Simulation summary

With PBE0-D3(BJ)//ωB97X-D3(BJ), we obtain for gaseous NiOI (name: iodooxonickel) (remark: not checked against measurements; includes a large, rough spin-orbit shift) a vertical ionization energy of 9.64 eV.
Calculations on the reaction Al(CH3CH(CH2)CH3)3Cl* → Al(CH3CH(CH2)CH3)2Cl* + CH3CH(CH2)CH3* on Al-terminated RuAl(100) with rev-vdW-DF2 (remark: this method missed its lab check; only an estimate, as no saddle converged) yield a transition-state energy relative to the adsorbed reactant of 0.79 eV.
Calculations on an O atom (bonded to 3 In and 1 Ga; 2.72 Å from the defect) at interstitial H (charge -1; as H on metal; nearest metals Ga at 1.8 Å, In at 2.0 Å, Zn at 2.4 Å, In at 2.5 Å and Ga at 2.8 Å) in amorphous In-Ga-Zn-O (In:Ga:Zn = 3:2:1) with LAK on r2SCAN geometries (remark: such values missed their lab check; a learned potential made the glass; usually not the lowest form at this charge; includes a lasting rearrangement of the glass; the sign means little, as η is near 1) yield a ¹⁷O quadrupolar coupling constant C_Q of 2.32 MHz.
With non-spin-polarized r2SCAN+rVV10//rev-vdW-DF2, we obtain for decomposition of adsorbed CH2CO to adsorbed CH2 and adsorbed CO on the Ru(10-15) surface (remark: the same calculation in rev-vdW-DF2 missed its lab check; these minima needn't be the lowest) a forward activation energy from the local minimum immediately preceding the transition state of 0.248 eV and a reverse barrier height measured from the first local minimum past the saddle point of 1.122 eV.
With DFT-HSE06, we obtain for P on C's site next to interstitial H in 4H-SiC (P63mc) (4H polytype, charge +1, spin 1/2, on the hexagonal site of C, about Cs symmetry, nucleus: P with 1 H at 1.72 Å and 4 Si at 2.15 to 2.18 Å, part of the defect, 1.72 Å from the atom with the most spin) (remark: this charge is never the stable one) a net unpaired spin inside the atomic Voronoi polyhedron of 0.104 electrons, a N_s↑ − N_s↓ in the atom's PAW sphere of 0.006 electrons, a p-projected spin magnetization within the atom's PAW sphere of 0.015 electrons and a d-orbital spin population in the atom's PAW sphere of 0.045 electrons.
Calculations on antipolar o-ZrO2 (Pbca) with 6.25% of cation sites occupied by Y and 6.25% by Ta (in-plane cell vectors of the polar phase's (001) plane scaled by 0% biaxial strain, own orientation of lowest energy, one special quasi-random Zr28Y2Ta2O64 cell) with DFT-PBEsol (remark: not checked against measurements) yield an energy relative to the polar orthorhombic Pca2_1 film of -10.8 meV per formula unit.
With r2SCAN+rVV10//rev-vdW-DF2, we obtain for the Rh(C2H5)(CO)2 + H → Rh(CO)2 + C2H6 reaction with all species adsorbed on Al/Rh-terminated RhAl(110) (remark: the same calculation in rev-vdW-DF2 missed its lab check) an E_act vs. separately adsorbed reactants of 0.54 eV.
Calculations on the reaction Mg-O + H2O → Mg-OH + H-O of one molecule with one Mg-O bond in non-crystalline MgSiO3 (at one 1.97 Å bond picked for a low transition state and for a low product, with the attacked Mg bonded to 4 O, and the leaving O to 1 Si and 2 Mg at angles of 91° and 141° to the bond) with r2SCAN+rVV10 (remark: this method missed its lab check on reaction energies; a learned potential made the glass; other bonds change too; the search is unsure in glasses with a metal; the attacked bond doesn't fully break) yield an energy of reaction from the separated gas molecule and glass, negative when energetically favored of -1.14 eV.